First-principles data

## Zn2Ga2Sn2Bi5Sb (C2)
r²SCAN results
average distance from Sb to its 4 nearest neighbors: 2.656 Å
average distance from Bi to its 4 nearest neighbors: 2.819 Å

## HgSbO2I (P21/m)
HSE06+D3 results
average distance from Sb to its 4 nearest neighbors: 2.092 Å

## Ga6SbAs5 (Cm)
r²SCAN results
average distance from Sb to its 4 nearest neighbors: 2.622 Å
average distance from As to its 4 nearest neighbors: 2.483 Å

## Ga2Al2PSbAs2 (Fmm2)
r²SCAN results
average distance from Sb to its 4 nearest neighbors: 2.621 Å

## Mg4BiSbN6 (Cm)
r²SCAN results
average distance from Sb to its 4 nearest neighbors: 2.003 Å
average distance from Bi to its 4 nearest neighbors: 2.122 Å

## Sr2Mg4Bi3Sb (Amm2)
HSE results
average distance from Sb to its 4 nearest neighbors: 2.885 Å

## BeZnSi2Sb3P (P1)
GGA-PBEsol results
average distance from Sb to its 4 nearest neighbors: 2.548 Å

## AlB3Sb4 (Cm)
r²SCAN results
average distance from Sb to its 4 nearest neighbors: 2.386 Å

## Ba4BiSb3O10 (P1)
r²SCAN results
average distance from Sb to its 4 nearest neighbors: 2.155 Å

## Al5P2Sb3 (C2)
r²SCAN results
average distance from Sb to its 4 nearest neighbors: 2.655 Å

## Co4SbAs3S4 (P1)
HSE results
average distance from Sb to its 4 nearest neighbors: 2.433 Å

## ScAl4Sb3P2 (P1)
GGA-PBEsol results
average distance from Sb to its 4 nearest neighbors: 2.699 Å